Within r2SCAN meta-GGA, a freestanding 1.71 nm (0001) film of hexagonal Ru in P63/mmc (8 atomic layers thick, top surface covered by an ordered fluorine overlayer at 7.9 atoms nm⁻²) (remark: not checked against measurements) is found to have an E_ads per F atom (vs. ½ F2, negative = exothermic, ZPE excluded) of -3.16 eV.

Within PBEsol on rescaled r²SCAN geometries, a freestanding 0.72 nm (100) film of cubic NiAl in Pm-3m (thickness 5 atomic layers, two Al-terminated surfaces, plus an ordered top-side F adlayer, areal density 6.1 at./nm²) (remark: not checked against measurements) is found to have an E_ads per F atom (vs. ½ F2, negative = exothermic, ZPE excluded) of -4.67 eV.

A freestanding 2.95 nm (110) film of cubic RuAl in Pm-3m (14 atomic layers thick, top surface covered by an ordered fluorine overlayer at 7.9 atoms nm⁻²) was studied in RPBE on rescaled r²SCAN geometries (remark: not checked against measurements), where its E_ads per F atom (vs. ½ F2, negative = exothermic, ZPE excluded) equals -3.26 eV.

Within r2SCAN meta-GGA, a freestanding 0.72 nm (110) film of cubic Al3Sc in Pm-3m (thickness 5 atomic layers, two Al-terminated surfaces, plus an ordered top-side F adlayer, areal density 4.2 at./nm²) (remark: not checked against measurements) is found to have an E_ads per F atom (vs. ½ F2, negative = exothermic, ZPE excluded) of -4.81 eV.

A freestanding 0.64 nm (001) film of orthorhombic TiSi2 in Fddd (cell axes a, b, c in order of increasing length, atomic layers: 3, adsorbate: ordered atomic F on the top side, areal density: 5.1 atoms/nm²) was studied in RPBE on rescaled r²SCAN geometries (remark: not checked against measurements), where its E_ads per F atom (vs. ½ F2, negative = exothermic, ZPE excluded) equals -4.20 eV.

A freestanding 0.68 nm (110) film of tetragonal MoSi2 in I4/mmm (3 atomic layers thick, top surface covered by an ordered fluorine overlayer at 5.6 atoms nm⁻²) was studied in PBEsol on rescaled r²SCAN geometries (remark: not checked against measurements), where its E_ads per F atom (vs. ½ F2, negative = exothermic, ZPE excluded) equals -3.56 eV.

Within PBEsol on rescaled r²SCAN geometries, a freestanding 1.84 nm (111) film of cubic CoSi2 in Fm-3m (18 atomic layers, Si termination top and bottom, bulk-truncated d_12(Si–Co) = 0.77 Å, ordered F adatoms (8.2 nm⁻²) on the top face only) (remark: not checked against measurements; partly reconstructed from the ideal cut) is found to have an E_ads per F atom (vs. ½ F2, negative = exothermic, ZPE excluded) of -4.03 eV.

A freestanding 1.12 nm (110) film of cubic Mo in Im-3m (5 atomic layers thick, top surface covered by an ordered fluorine overlayer at 7.1 atoms nm⁻²) was studied in PBEsol on rescaled r²SCAN geometries (remark: not checked against measurements), where its E_ads per F atom (vs. ½ F2, negative = exothermic, ZPE excluded) equals -4.08 eV.

Within r2SCAN meta-GGA, a freestanding 0.84 nm (001) film of orthorhombic NiSi in Pnma (12 atomic layers, Si termination top and bottom, bulk-truncated d_12(Si–Ni) = 0.59 Å, ordered F adatoms (5.9 nm⁻²) on the top face only) (remark: not checked against measurements) is found to have an E_ads per F atom (vs. ½ F2, negative = exothermic, ZPE excluded) of -4.66 eV.

A freestanding 1.07 nm (100) film of cubic Cu in Fm-3m (6 atomic layers thick, top surface covered by an ordered fluorine overlayer at 7.8 atoms nm⁻²) was studied in PBEsol on rescaled r²SCAN geometries (remark: not checked against measurements), where its E_ads per F atom (vs. ½ F2, negative = exothermic, ZPE excluded) equals -2.94 eV.

A freestanding 1.12 nm (10-10) film of hexagonal MoP in P-6m2 (8-atomic-layer slab, asymmetric termination, ordered F adsorption on the P-terminated top side at a coverage of 9.7 × 10¹⁴ atoms/cm²) was studied in r2SCAN meta-GGA (remark: not checked against measurements), where its E_ads per F atom (vs. ½ F2, negative = exothermic, ZPE excluded) equals -3.32 eV.

A free-standing 0.67 nm thick (111) film of Ir in Fm-3m (3 atomic layers, with 7.8 F atoms/nm² adsorbed in an ordered layer on the top face) was studied in RPBE on rescaled r²SCAN geometries (remark: not checked against measurements), where its E_ads per F atom (vs. ½ F2, negative = exothermic, ZPE excluded) equals -2.22 eV.